Calculated properties

crystal, space group, case, theory, result
YInSc2Te2, P4mm, +0.8% biaxial strain in the (001) plane, r2SCAN, density of states within about 0.2 eV of the Fermi energy 0.902 states/eV per atom; strain energy per atom 0.641 meV atom⁻¹; ⟨σ∥⟩ (tension positive) 0.658 GPa
LiMoOsAl, "F4̄3m, cubic", -1.2% biaxial strain in the (001) plane, r²SCAN+SOC, density of states within about 0.2 eV of the Fermi energy 0.105 states/eV per atom; strain energy per atom 3.385 meV atom⁻¹; ⟨σ∥⟩ (tension positive) -3.272 GPa
GaSb3As4, P-3m1, -, HSE12s, density of states within about 0.2 eV of the Fermi energy 0.326 states/eV per atom
V3Ru, Immm, -, MS0, density of states within about 0.2 eV of the Fermi energy 0.604 states/eV per atom; Fermi velocity averaged over the Fermi surface 4.547 10⁵ m/s
ordered Zr₀.₅Ti₁.₅CS, "P3m1, trigonal", -, r2SCAN, density of states within about 0.2 eV of the Fermi energy 0.253 states/eV per atom
V₂RhSi₂, "P4/mbm, tetragonal", on the lattice of Ti2RhSi2, PBEsol, density of states within about 0.2 eV of the Fermi energy 0.720 states/eV per atom; spin polarisation in the vicinity of the Fermi level 29.45 %; maximum site-projected spin moment 0.667 μB
TiZrV2N4, P3m1, -, HSE06, density of states within about 0.2 eV of the Fermi energy 0.347 states/eV per atom
MnCo₂Al, "Fm3̄m, cubic", "+1.6% biaxial strain in the (001) plane, other dimensions held", WC, density of states within about 0.2 eV of the Fermi energy 0.585 states/eV per atom; Fermi velocity averaged over the Fermi surface 1.603 10⁵ m/s; spin polarisation in the vicinity of the Fermi level 75.47 %; maximum site-projected spin moment 2.624 μB
Zr₂CS MAX phase, "P6₃/mmc, hexagonal", -1.5% biaxial strain in the (10-10) plane, AM05, density of states within about 0.2 eV of the Fermi energy 0.206 states/eV per atom
LaPd₂Ga, "R3̄m, rhombohedral", on the lattice of LaNi2Ga, r2SCAN, density of states within about 0.2 eV of the Fermi energy 0.566 states/eV per atom; Fermi velocity averaged over the Fermi surface 5.172 10⁵ m/s
LaAgAlSi₂, "I4mm, tetragonal", -, LDA (VWN), density of states within about 0.2 eV of the Fermi energy 0.265 states/eV per atom
C54 TiSi₂, -, -, optB88-vdW, density of states within about 0.2 eV of the Fermi energy 0.374 states/eV per atom